Simulation summary

Within HSE06, C5H6NO7V3 (P21) is found to have a computed min. direct gap of 3.05 eV.

Within HSE06, Fe₂Am₂O₃Se₂ (I4/mmm) is found to have a computed band-gap energy of 1.6 eV.

Within r2SCAN+rVV10, the Mössbauer hyperfine parameters of 121Sb in Fr₄BiSbCl₁₂ (P4/mmm) is found to have a chemical isomer shift of antimony with respect to InSb of 4.26 mm/s, a Mössbauer quadrupole coupling of antimony of 0.78 mm/s, a principal EFG component V_zz at the Sb site of -1.77 ×10²¹ V/m² and an antimony electric field gradient (EFG) asymmetry parameter of 0.00.

Within r2SCAN+rVV10, Rb₂NpSe₃ (C2/m) is found to have an elastic tensor component C44 of 18.0 GPa, an elastic tensor component C55 of 18.0 GPa, an elastic tensor component C66 of 19.8 GPa, an elastic tensor component C15 of -6.3 GPa, an elastic tensor component C25 of 8.7 GPa and an elastic tensor component C35 of 1.8 GPa.

BaIrIn₆ (P4/mmm) was studied in r2SCAN, where its ω_p equals 4.66 eV, its Fermi-surface rms average of v_F equals 7.84 ×10⁵ m/s, its figure of merit ρ_0λ equals 18.4 ×10⁻¹⁶ Ω m², its minimum plasma frequency equals 3.67 eV, its largest principal plasma frequency equals 5.08 eV and its product of bulk resistivity and mean free path (ρ_0λ) along the optimal axis equals 15.4 ×10⁻¹⁶ Ω m².

Y3Rh4Ga2 (C2/m) was studied in r2SCAN, where its shear modulus μ equals 34.2 GPa, its Young's modulus equals 93.4 GPa, its Poisson ratio equals 0.36, its crystallographic density D_x equals 7.78 g/cm³, its bulk modulus (K) equals 113 GPa and its A_U equals 0.35.

MnPd₆Au₁₂ (R3̄) was studied in r2SCAN, where its DOS at E_F equals 0.27 per eV per atom.

Mg₅PdAu₄ (P4/mmm) was studied in r2SCAN, where its CIE L* equals 94, its CIELAB red-green coordinate a* equals 0.00, its color parameter b* equals 3 and its chroma C* equals 3.